Ir/Au(111) (single adatom, 3% biaxial tensile strain) by RPBE (remark: not checked against measurements; the adatom is metastable, as it's lower once it enters or rearranges the surface; functionals disagree on its spin) → surface migration energy by the hopping mechanism, easiest direction 0.156 eV, E_exch, barrier for swapping with a top-layer atom 0.001 eV
bare, unpassivated (-111) surface of the monoclinic polymorph of HfO2, surface O atom (bonded to 2 Hf, and to Si of the adsorbate; 0.1 Å above the adsorbate-free surface's top heavy atom) beside reacted SiBr4 (split into Br3Si (on Hf and O) and Br (on Hf)), surface concentration Γ = 0.76 nm⁻² by HSE06 ΔSCF on r2SCAN+rVV10 geometries (remark: its lab check passed, but had no case like this; other products may be lower) → EB(O 1s) (adsorbate-free surface E_vac = 0, calibrated to one experimental line) 536.96 eV, O 1s CLS relative to the substrate component 1.47 eV
Ge(100)-(2×1), with one Br on each dimer atom, etch step (*Ge)2(*GeBr)GeBr + MeOH(g) → (*Ge)2(*GeBr)Ge(OCH3) + HBr(g) (MeOH replacing Br), 1.28 nm² cell by r2SCAN+rVV10 (remark: this method missed its lab check on barriers; the saddle may be that of another motion) → E_act (adsorbed reactants → TS) 1.00 eV, transition-state energy relative to the separated reactants 0.76 eV, reverse activation energy relative to the adsorbed products 0.38 eV, overall activation energy (maximum energy rise from any state to any later state, desorption included) 1.00 eV
reaction SiH3N(CH3)2* → N(CH3)2* + SiH3* on Ni-terminated δ-Ni2Si(100) (axes b < a < c) precovered with 5.7 Cl per nm², supercell area of 1.05 nm² by RPBE//rev-vdW-DF2 (remark: the layer rearranges into a higher form than its reference, and a lower one may exist; it may split as it lands) → activation energy from the adsorbed reactant 1.43 eV